First-principles data

Q: What does LAK on r2SCAN geometries give for an O atom (bonded to 2 Ga and 1 Zn; 3.64 Å from the defect) at interstitial H (charge +1; as a hydroxyl; nearest metals Ga at 2.5 Å, Zn at 2.5 Å, Zn at 2.9 Å, In at 3.1 Å and In at 3.4 Å) in amorphous InGaZnO$_4$ with a low mass density of 5.24 g cm⁻³ (remark: such values missed their lab check; a learned potential made the glass)?
A: The ¹⁷O C_Q is 3.13 MHz.